BaSrLaNbO6 (space group Cm) by DFT-PBEsol (remark: doubtful: the cell and its end members may not have kept one structure) -> energy of mixing from Ba2LaNbO6 and Sr2LaNbO6 in the C2/m structure 3.639 meV/atom